Computed values

compound & space group & method & ΔH_mix relative to NaH3SO5 (Cc) and NaH3SeO5 (Cc) [meV per atom] \\
\hline
Na2H6SeSO10 & P1 & r²SCAN+D4 & 0.521 \\